Computed values

1. Sn8PdPt [C222, orthorhombic]: PBEsol cell length a 6.419 Å, b-axis lattice constant 11.39 Å, cell length c 6.396 Å, mass density 8.882 g/cm3, ⟨dNN⟩ 2.780 Å, shortest Sn nearest-neighbour distance 2.778 Å